Calculated properties

HSE06 gives Li2ThBi2 [P-3m1] (at 2 GPa) an electron band mass of 0.31 m₀.
r2SCAN predicts that Mg4Pt3Zn [P4/mmm] has a mass density of 9.851 g/cc, an average nearest-neighbor distance of 2.734 angstrom, an a-axis length of 4.237 angstrom, a c-axis lattice parameter of 7.023 angstrom and an average nearest-neighbor distance at the 12-coordinate Zn site of 2.857 angstrom.
LDA predicts that Ti4Si3Ge [P2/m] (+4.5% uniaxial strain along [100]) has a D(E) averaged from about 0.2 eV below to about 0.2 eV above E$_F$ of 0.619 states/eV per atom.
PBEsol predicts that FrAgCu2S2 [C2/m] (C2/m order with 33% unlike pairs) has an average volume per atom of 28.5 Å3/atom.
PBEsol gives GaInCr$_8$ [P4/m, no. 83] (strained +1.5% in shear between [110] and [001]) a calculated band gap E$_g$ of 0.00 eV.
r2SCAN gives AlKSiO$_4$ [I$\bar{4}$, no. 82] ((001) plane strained biaxially by -1.5%) an electron band mass of 0.51 m₀.
PBEsol gives Cu$_3$Nb [Fm$\bar{3}$m, no. 225] a lowest optical phonon frequency at Γ (imaginary shown as negative) of 172.3 1/cm, a R at 589 nm of 54.84 %, a refractive index at 589 nm of 2.694, an extinction coefficient at 589 nm of 3.196, a refractive index at 193 nm of 1.517 and an extinction coefficient at 193 nm of 2.394.
HSE06 predicts that GaK$_6$BAs$_4$ [C2, no. 5] has a ΔH$_f$ of -0.43 eV per atom.
r2SCAN+D4 gives C$_{18}$H$_4$F$_4$N$_4$O$_4$ [P$\bar{1}$, no. 2] (remark: doubtful) an electron band mass of 4.08 m₀.
r2SCAN gives CoNi5Si6 [Pmm2] a ΔH$_f$ of -0.41 eV per atom.
LDA gives Au$_2$PtMg$_3$ [P4/mmm, no. 123] (remark: without LO-TO splitting) a highest phonon wavenumber at q = 0 (without LO–TO splitting) of 316 1/cm.
PET-OMat-S (machine-learned potential) gives In$_2$Cd$_4$AsPN$_8$ [Pm, no. 6] a ΔH$_f$ of 0.06 eV per atom.
r2SCAN gives AlAgPtRh [F$\bar{4}$3m, no. 216] a D(E) averaged from about 0.2 eV below to about 0.2 eV above E$_F$ of 0.562 states/eV per atom and a mean Fermi velocity ⟨v$_F$⟩ of 4.651 10⁵ m/s.
optB86b-vdW+U predicts that Mn2HfTeO8 [Cmmm] (spins ferromagnetic) has a net spin moment of 0.54 μB per atom.
GAM gives Al$_{10}$Co$_2$NbTaTi$_2$ [I4/mmm, no. 139] a calculated band gap E$_g$ of 0.00 eV.
PBEsol predicts that CdCo$_3$Ca$_2$ [R$\bar{3}$m, no. 166] (120° spin configuration) has an average nearest-neighbor distance of 2.718 angstrom.